Calculated properties

Within TASK, MoCrC (P3m1, #156) is found to have a mean density of states in a window of roughly ±0.2 eV centred on EF of 0.580 states/eV per atom and a Fermi velocity averaged over the Fermi surface of 4.748 10⁵ m/s.

Sc2AsSb (P4/mmm, #123) was studied in DFT (PBEsol), where its frequency of the lowest Γ-point optical mode (negative values denote imaginary frequencies) equals 83.23 cm⁻¹.

Ag substituting for Cu (Ag_Cu) (site 2 of 2) in Cu2SnCl6 (R3, #146) (1-in-8 replacement) was studied in r²SCAN+D3(BJ), where its calculated largest gap near EF equals 2.037 eV and its calculated HOMO-LUMO gap equals 1.050 eV.

Within rVV10, a neutral Ag antisite on the Cu site (Ag_Cu) in AgCuS6 (P-1, #2) (pure-element reservoirs, 32-atom supercell) is found to have a defect formation enthalpy ΔHf of 0.36 eV.

Ge substituting for As (Ge_As) in Ga4P3As (P222_1, #17) (1-in-4 replacement) was studied in HSE12, where its calculated largest gap near EF equals 1.618 eV and its calculated HOMO-LUMO gap equals 0.000 eV. As measured, GaP0.75As0.25 (alloy, F-43m) has a band gap of 2.12 eV (300 K, indirect, single-crystal epitaxial film, optical measurement).

Within hybrid DFT (HSE06), a Sc2HfB6(10-10) slab (P6/mmm, #191) (film 9.4 angstroms in thickness) is found to have a mean density of states in a window of roughly ±0.2 eV centred on EF of 0.213 states/eV per atom.

Within DFT (PBEsol), Fr2NiH2F2 (Fmmm, #69) is found to have a formation energy of -1.17 eV atom⁻¹.

The (110) surface of Ni2P2O7 (nickel pyrophosphate) (C2/m, #12) (film 5.0 angstroms in thickness) was studied in DFT (r2SCAN) (remark: not the ground state), where its valence band maximum below the vacuum level equals 7.08 eV.